DFT results

## cubic Cd4Se3S (#215)
PET-MAD-S 1.6 (machine-learned potential) results
average volume per atom: 28 Å^3/atom

## MnP-type platinum monogermanide
DFT (PBEsol) results
electronic DOS in a window of about ±0.2 eV centered on the Fermi energy: 0.247 states/eV per atom

## orthorhombic PtSi (Pnma), neutral Si-on-Pt antisite, 32-atom cell, Si-rich
MACE-MPA-0 (machine-learned potential) results
energy of formation: 1.4 eV

## trigonal Ga4TeSeS2 (#156), V_Ga⁰ defect (site 3 of 4), supercell of 32 atoms
optB86b-vdW results
remark: doubtful: the moment doesn't fit the electron count, so bands are partly filled on this k-mesh
total magnetization of the cell: 0.564 μ_B
largest local magnetic moment (spin contribution): 0.038 μ_B

## HfSi2GeO8 (P-1)
TPSS results
conduction-band effective mass: 0.41 m_0

## trigonal Sn2GeSeTe2 (#156)
MACE-MPA-0 (machine-learned potential) results
average volume per atom: 30 Å^3/atom

## hexagonal NaBeAs (#194), Fe_Be defect, site fraction 1/8
hybrid DFT (HSE06) results
theoretical largest eigenvalue gap in the neighborhood of the Fermi level: 1.312 eV
theoretical HOMO-LUMO gap: 1.312 eV
total magnetization of the cell: 4 μ_B
largest local magnetic moment (spin contribution): 3.392 μ_B

## CdSnO3 (C2/m)
MACE-MPA-0+D3(BJ) (machine-learned potential) results
average volume per atom: 14 Å^3/atom

## rhombohedral Ge3Si2 (#160), P_Ge defect (site 1 of 6), 16.7% P-doped
DFT-LDA results
theoretical HOMO-LUMO gap: 0.000 eV

## rhombohedral CdZnSnGeO6 (#146)
MACE-MPA-0 (machine-learned potential) results
c44: 24.81 GPa
ω_max(Γ) of the simulation cell: 618.4 cm⁻¹
Voigt-Reuss-Hill Poisson ratio ν_VRH: 0.296
vL (polycrystal): 4.949 km/s
polycrystalline transverse sound velocity: 2.666 km/s
θD from the mean sound velocity: 379.5 K

## trigonal Sn3SiGe4 (#156), V_Ge⁰ defect (site 2 of 4), 32-atom supercell, elemental reference states
SevenNet-l3i5 (machine-learned potential) results
energy of formation: 0.8 eV

## monoclinic CoNi2Si6 (#12), Si_Co⁰ defect, 36-atom supercell, elemental reference states
r2SCAN+rVV10 results
remark: doubtful: it includes the strain energy of another functional's geometry
energy of formation: 4.3 eV

## tetragonal TaMo2SbN2 (#99)
PET-OMAD-S (machine-learned potential) results
min. optical phonon freq. at Γ (imag. as negative): 83.07 cm⁻¹

## Mg2SiGeN4 (Pc)
PBE+D3 results
hole effective mass mh* harmonically averaged over directions: 1.588 m_0

## YCu2 (Imma), (100) surface, 8.5 Å film
DFT (PBEsol) results
surface energy per unit area: 1.5 J/m2

## Sn3S4Se2 (P-3m1), Nb substituting for Sn (next to 6 S), 1 in 12
PBE+D3(BJ) results
ΔE_sub: -1.0 eV

## orthorhombic PtNiGe2 (#26), (010) facet, 6.0 Å thick film
DFT (PBE) results
remark: doubtful: it includes the strain energy of another functional's geometry
surface energy per unit area: 1.6 J/m2

## tetragonal bismuth oxybromide, V_Bi⁰ defect, supercell of 24 atoms
HSEsol results
theoretical largest eigenvalue gap in the neighborhood of the Fermi level: 2.696 eV
theoretical HOMO-LUMO gap: 0.000 eV
largest local magnetic moment (spin contribution): 0.305 μ_B
observed: undoped BiOBr (matlockite (PbFCl type), P4/nmm): band gap = 2.8 eV (approximate)

## In3GaN2As2 (Pm)
SevenNet-l3i5 (machine-learned potential) results
bulk elastic modulus: 65 GPa

## Mg4ZnO5 (C2/m), (100) surface, 4.3 Å film
DFT (r2SCAN) results
surface energy per unit area: 3.3 J/m2

## CuAl (R-3m), (11-20) surface, 6.9 Å film
EAM (force field) results
surface energy per unit area: 1.4 J/m2

## cubic PdTe2 (palladium ditelluride) (#205), Ir_Pd defect, site fraction 1/8
DFT (PBE) results
theoretical HOMO-LUMO gap: 0.000 eV

## 2H-LiNbS2 (#194), (11-20) facet, 8.3 Å thick film
DFT-LDA results
electron affinity (EA): 4.2 eV

## hexagonal WMoS4 (#187), Mo_S⁰ defect (next to 3 Mo), supercell of 24 atoms
DFT (PBE) results
total magnetization of the cell: 2 μ_B
largest local magnetic moment (spin contribution): 2.282 μ_B